pristine Pd(111), Cl atom (bonded to Hf) of intact adsorbed HfCl4, 0.95 nm⁻² coverage by r2SCAN ΔSCF on r2SCAN+rVV10 geometries (remark: not checked against measurements; a charge-transfer final state, so the main line may lie higher) → Cl 2p3/2 binding energy shift relative to Cl bonded to Hf in gas-phase HfCl₄ (work function of the adsorbate-free surface added) -3.11 eV, electronic relaxation part of the work-function-corrected chlorine 2p3/2 XPS shift vs. Cl attached to Hf in HfCl₄ vapour (Φ of the adsorbate-free surface added) -2.06 eV
bare TiO₂ anatase (101) surface, Cl atom (bonded to Mo; one of 2 alike) of intact adsorbed MoOCl4, 0.86 nm⁻² coverage by r2SCAN ΔSCF on r2SCAN+rVV10 geometries (remark: not checked against measurements; partly dissociated, with a bond stretched by over 18%; at best metastable, as a reacted form is lower; less sure, as electrons probably drifted into a level that the hole pulls down) → Cl 2p3/2 binding energy shift relative to Cl bonded to Mo in gas-phase MoOCl₄ -1.83 eV, final-state contribution to the Cl 2p3/2 core-level shift relative to Cl bonded to Mo in gas-phase MoOCl₄ -1.34 eV
(101) surface of α-cristobalite SiO₂ with a single-silanol density of 4.9 nm⁻², Cl atom (in CH3Cl3W; bonded to W; accepting an H bond from O; one of 3 alike) of the adsorbed product of the step O-WCl4* + AlMe3 → O-WMeCl3* + AlMe2Cl (earlier: WCl5 binds at O-H and loses Cl as HCl), 0.61 nm⁻² coverage by PBEsol ΔSCF on r2SCAN+rVV10 geometries (remark: not checked against measurements; the product may have lower forms) → Cl 2p3/2 binding energy shift relative to Cl bonded to H in gas-phase HCl -2.93 eV
bare amorphous Al₂O₃ substrate, Cl atom (bonded to Al of the surface) of reacted SiH2Cl2 (split into ClH2Si (on O) and Cl (on Al)), 0.90 nm⁻² coverage by PBEsol ΔSCF on r2SCAN+rVV10 geometries (remark: not checked against measurements; one small patch, and a learned potential made the glass; other products may be lower) → Cl 2p3/2 binding energy shift relative to Cl bonded to Si in gas-phase SiH₂Cl₂ -2.10 eV